First-principles data

crystal; system; functional; remark; result
HF-induced splitting of Si(OSiH3)(OH)2-OSiH3 (SiO2 model cluster) at its Si–O bond with H3O⁺ as co-reactant under aqueous conditions; 3 further explicit waters, etchant at 1 mol/L, its parts already together, associative path; ωB97M-V/C-PCM//B3LYP-D4; this method missed its lab check; "Gibbs free energy of the third intermediate (adduct) relative to the separated reactants at 25 °C 38.1 kJ/mol; ΔG‡ of TS4 (Si–O bond scission) measured from the separated reactants at 25 °C 38.8 kJ/mol; Gibbs free energy of the product complex relative to the separated reactants at 25 °C 22.4 kJ/mol"
Si–N bond cleavage by aqueous OH⁻ in the silicon nitride cluster model Si(NH2)(OH)2-NHSiH3; 3 further explicit waters, etchant at 1 mol/L, associative path; ωB97M-V/C-PCM//B3LYP-D4; this method missed its lab check; "Gibbs free energy of the third intermediate (adduct) relative to the separated reactants at 25 °C -4.7 kJ/mol; ΔG_IM4 relative to the sum of the isolated reactants (adduct, T = 25 °C) 50.3 kJ/mol; Gibbs free energy of the product complex relative to the separated reactants at 25 °C -27.7 kJ/mol"
NH3-mediated Si–N bond cleavage in the Si(OH)3-NHSiH3 cluster model of SiN_x in water; 3 further explicit waters, etchant at 1 mol/L, associative path; r2SCAN-D4/SMD//B3LYP-D4; this method missed its lab check; "Gibbs free energy of the third intermediate (adduct) relative to the separated reactants at 25 °C 49.0 kJ/mol; ΔG‡ of TS4 (Si–N bond scission) measured from the separated reactants at 25 °C 69.2 kJ/mol; Gibbs free energy of the product complex relative to the separated reactants at 25 °C 27.4 kJ/mol"
aqueous cleavage of the Si-N bond of Si(NH2)3-N(SiH3)2 (a cluster model of silicon nitride) by acetic acid; 3 further explicit waters, etchant at 1 mol/L, associative path; r2SCAN-D4/SMD//B3LYP-D4; this method missed its lab check; "Gibbs free energy of the third intermediate (adduct) relative to the separated reactants at 25 °C -20.9 kJ/mol; ΔG‡ of TS4 (Si–N bond scission) measured from the separated reactants at 25 °C 49.8 kJ/mol; Gibbs free energy of the product complex relative to the separated reactants at 25 °C -49.2 kJ/mol"
the aqueous cleavage of the Si-N bond of Si(NH2)2F-NHSiH3 (a cluster model of silicon nitride) by acid hydrolysis with H3O⁺; 1 further explicit water, etchant at 1 mol/L, associative path; ωB97M-V/SMD//B3LYP-D4; "this method missed its lab check; with so few waters the separated reactants lie too high, so the etchant seems too reactive"; "Gibbs free energy of the third intermediate (adduct) relative to the separated reactants at 25 °C -117.5 kJ/mol; ΔG‡ of TS4 (Si–N bond scission) measured from the separated reactants at 25 °C -98.2 kJ/mol; Gibbs free energy of the product complex relative to the separated reactants at 25 °C -125.8 kJ/mol"
F⁻-induced Si–N bond scission in Si(NH2)2F-NHSiH3 (a cluster representing silicon nitride) in water; 4 further explicit waters, etchant at 1 mol/L, associative path; ωB97M-V/SMD//B3LYP-D4; this method missed its lab check; "Gibbs free energy of the third intermediate (adduct) relative to the separated reactants at 25 °C 22.6 kJ/mol; ΔG_IM4 relative to the sum of the isolated reactants (adduct, T = 25 °C) 40.4 kJ/mol; ΔG(TS5, Si-N breaking) at 25 °C relative to separated reactants 51.7 kJ/mol; Gibbs free energy of the product complex relative to the separated reactants at 25 °C -22.9 kJ/mol"
wet-etch step in which aqueous F⁻ breaks the Si-N bond of the SiCN cluster model Si(OH)3-NHCH3; 3 further explicit waters, etchant at 1 mol/L, associative path; ωB97M-V/SMD//B3LYP-D4; this method missed its lab check; "Gibbs free energy of the third intermediate (adduct) relative to the separated reactants at 25 °C 1.1 kJ/mol; ΔG‡ of TS4 (Si–N bond scission) measured from the separated reactants at 25 °C 11.9 kJ/mol; Gibbs free energy of the product complex relative to the separated reactants at 25 °C -1.6 kJ/mol"
HF2⁻-induced splitting of Sn(OH)3-OSn(OH)3 (SnO2 model cluster) at its Sn–O bond under aqueous conditions; 1 further explicit water, etchant at 1 mol/L, a path on which the metal first binds the new group; r2SCAN-D4/SMD//B3LYP-D4; "this method missed its lab check; includes the metal's uptake of water; the metal may hold too few waters; with so few waters the separated reactants lie too high, so the etchant seems too reactive; forms with a further bridge, which can be much lower, were left out"; "free energy of intermediate 3 with respect to the isolated reactants at 25 °C (bond not yet cleaved, metal bearing a new group other than water) -131.1 kJ/mol; ΔG‡ of TS4 (Sn–O bond scission) measured from the separated reactants at 25 °C -85.0 kJ/mol; Gibbs free energy of the product complex relative to the separated reactants at 25 °C -88.4 kJ/mol"
H3PO4-mediated Si–N bond cleavage in the Si(NH2)2F-NHSiH3 cluster model of SiN_x in water; 6 further explicit waters, etchant at 1 mol/L, associative path; ωB97M-V/SMD//B3LYP-D4; this method missed its lab check; "Gibbs free energy of the third intermediate (adduct) relative to the separated reactants at 25 °C -58.4 kJ/mol; fourth transition-state free energy with respect to infinitely separated reactants (hydrogen transfer, 25 °C) -56.1 kJ/mol; ΔG_IM4 relative to the sum of the isolated reactants (adduct, T = 25 °C) -70.8 kJ/mol; relative free energy ΔG of the adduct IM5 at 25 °C (separated reactants taken as zero) -109.1 kJ/mol; Gibbs energy ΔG of transition state 6 (silicon–nitrogen bond cleavage) at 25 °C referenced to the reactants at infinite separation -78.2 kJ/mol; Gibbs free energy of the product complex relative to the separated reactants at 25 °C -99.1 kJ/mol"
aqueous cleavage of the Si-O bond of SiF3-OSi(CH3)3 (a cluster model of a silylated oxide or low-k film) by acid hydrolysis with H3O⁺; 3 further explicit waters, etchant at 1 mol/L, associative path; ωB97M-V/SMD//B3LYP-D4; "this method missed its lab check; a structure keeps a stray imaginary mode"; Gibbs free energy of the third intermediate (adduct) relative to the separated reactants at 25 °C 54.7 kJ/mol
NH4⁺-assisted cleavage by F⁻ of the Si–O bond in a Si(OH)F2-OSiH3 cluster representing SiO2 in water; 3 further explicit waters, etchant at 1 mol/L, its parts already together, associative path; ωB97M-V/C-PCM//B3LYP-D4; this method missed its lab check; "Gibbs free energy of the third intermediate (adduct) relative to the separated reactants at 25 °C 24.8 kJ/mol; Gibbs free energy of the product complex relative to the separated reactants at 25 °C -7.1 kJ/mol"
aqueous acid attack by H3O⁺ on cluster-modeled SiO2 (Si(OH)F2-OSi(OH)3) with hydrolytic Si-O bond rupture; 3 further explicit waters, etchant at 1 mol/L, associative path; ωB97M-V/SMD//B3LYP-D4; "this method missed its lab check; probably too high, as the hydronium must stay beside the bond"; "Gibbs free energy of the third intermediate (adduct) relative to the separated reactants at 25 °C 62.1 kJ/mol; ΔG‡ of TS4 (Si–O bond scission) measured from the separated reactants at 25 °C 69.2 kJ/mol; Gibbs free energy of the product complex relative to the separated reactants at 25 °C 45.8 kJ/mol"
the aqueous cleavage of the Si-N bond of Si(NH2)2F-N(SiH3)2 (a cluster model of silicon nitride) by H3PO4; 3 further explicit waters, etchant at 1 mol/L, associative path; ωB97M-V/C-PCM//B3LYP-D4; this method missed its lab check; "Gibbs free energy of the third intermediate (adduct) relative to the separated reactants at 25 °C -43.0 kJ/mol; ΔG_IM4 relative to the sum of the isolated reactants (adduct, T = 25 °C) -70.8 kJ/mol; Gibbs free energy change from the isolated reactants to the fifth transition state, which involves 2 hydrogen transfers, at 25 °C -15.1 kJ/mol; relative free energy ΔG of the adduct IM5 at 25 °C (separated reactants taken as zero) -54.6 kJ/mol; Gibbs energy ΔG of transition state 6 (silicon–nitrogen bond cleavage) at 25 °C referenced to the reactants at infinite separation -34.3 kJ/mol; Gibbs free energy of the product complex relative to the separated reactants at 25 °C -73.2 kJ/mol"
aqueous cleavage of the Si-N bond of Si(OH)3-NHSiH3 (a cluster model of silicon nitride) by HO2⁻ (keeping its O-O bond); 3 further explicit waters, etchant at 1 mol/L, associative path; DLPNO-CCSD(T)/CBS//B3LYP-D4 plus ωB97M-V/SMD solvation; this method missed its lab check; "Gibbs free energy of the third intermediate (adduct) relative to the separated reactants at 25 °C 23.1 kJ/mol; Gibbs free energy of the product complex relative to the separated reactants at 25 °C -23.5 kJ/mol"
aqueous cleavage of the Si-O bond of SiF3-OAs(OH)2 (a cluster model of arsenic-doped oxide) by HF with H3O⁺; 3 further explicit waters, etchant at 1 mol/L, its parts already together, associative path; PBE0-D3(BJ)/SMD//B3LYP-D4; this method missed its lab check; "Gibbs free energy of the third intermediate (adduct) relative to the separated reactants at 25 °C 13.8 kJ/mol; ΔG‡ of TS4 (Si–O bond scission) measured from the separated reactants at 25 °C 25.1 kJ/mol; Gibbs free energy of the product complex relative to the separated reactants at 25 °C 8.1 kJ/mol"
H3PO4-mediated Si–N bond cleavage in the Si(NH2)3-N(SiH3)2 cluster model of SiN_x in water; 3 further explicit waters, etchant at 1 mol/L, associative path; r2SCAN-D4/SMD//B3LYP-D4; this method missed its lab check; "Gibbs free energy of the third intermediate (adduct) relative to the separated reactants at 25 °C -38.2 kJ/mol; Gibbs energy of the fourth transition state relative to the separated reactants (Si-O forms and H transfer, 25 °C) -18.5 kJ/mol; ΔG_IM4 relative to the sum of the isolated reactants (adduct, T = 25 °C) -105.0 kJ/mol; Gibbs free energy change from the isolated reactants to the fifth transition state, which involves 2 hydrogen transfers, at 25 °C -45.3 kJ/mol; relative free energy ΔG of the adduct IM5 at 25 °C (separated reactants taken as zero) -53.0 kJ/mol; Gibbs energy ΔG of transition state 6 (silicon–nitrogen bond cleavage) at 25 °C referenced to the reactants at infinite separation -46.3 kJ/mol"